PBEsol on HSE06 geometries run on La-doped HfO2/SiO2 on Si(001), Si dangling bond (backed by two Si and one O) with added F (charge 0; 0.1 Å into the amorphous SiO2 from the Si/SiO2 interface at the channel's upper face; nearest its centre are Si at 0.8 Å, F at 0.8 Å and O at 2.0 Å) in a stack (remark: atoms' shifts narrowly missed their lab check; one small model of the interface) finished: initial-state O 1s binding-energy shift caused by the defect (one atom 3.7 Å from the defect's centre) = 0.00 eV, initial-state Si 2p binding-energy shift caused by the defect (one atom 3.8 Å from the defect's centre) = 0.03 eV, initial-state O 1s binding-energy shift caused by the defect (one atom 3.8 Å from the defect's centre) = 0.01 eV, initial-state Si 2p binding-energy shift caused by the defect (one atom 3.9 Å from the defect's centre, the lower in value of 2 sorts there) = -0.04 eV, initial-state Si 2p binding-energy shift caused by the defect (one atom 3.9 Å from the defect's centre, the higher in value of 2 sorts there) = 0.03 eV, initial-state Si 2p binding-energy shift caused by the defect (one atom 4.0 Å from the defect's centre) = -0.02 eV